BEEF-vdW run on Ga4N3P (I-42m), carbon at the nitrogen position (C(N)) (site 2 of 2), 16.7% C-doped finished: calculated energy gap between occupied and unoccupied states = 0.000 eV